Crystal & Symmetry & Case & Method & Average outward relaxation of the first-neighbor shell around the defect [Å] & Largest displacement of a host atom [Å] \\
\hline
tetragonal Ta2Pd9Au intermetallic & No. 123 & neutral Ta monovacancy, calculated in a cell of 24 atoms & r²SCAN & -0.003 & 0.170 \\
tetragonal La2BiSbTe2 & No. 115 & neutral Bi-on-La antisite defect, calculated in a cell of 24 atoms & r²SCAN & -0.005 & 0.103 \\
trigonal ZnGa2GeO6 & No. 164 & neutral Ga-on-Zn antisite defect, calculated in a cell of 40 atoms & r²SCAN & -0.088 & 0.090 \\
tetragonal Ni5GeAs & No. 123 & neutral Ni monovacancy (10-fold site), calculated in a cell of 28 atoms & r²SCAN & -0.032 & 0.086 \\
monoclinic lanthanum palladium germanide (La2PdGe2) & No. 12 & neutral Ge-on-Pd antisite defect, calculated in a cell of 30 atoms & r²SCAN & 0.051 & 0.127 \\
cubic Si8C7Ge & No. 216 & neutral C-on-Si antisite defect (4-fold site), calculated in a cell of 64 atoms & r²SCAN & -0.196 & 0.196 \\
rhombohedral ordered Sn0.5Ge0.5Se0.25Te0.75 & No. 160 & neutral Se monovacancy, calculated in a cell of 32 atoms & r²SCAN & -0.095 & 0.328 \\
rhombohedral ordered Hg0.25Zn0.75S0.625Se0.375 & No. 160 & neutral S monovacancy (site 2 of 5), calculated in a cell of 48 atoms & HSE06 & -0.070 & 1.348 \\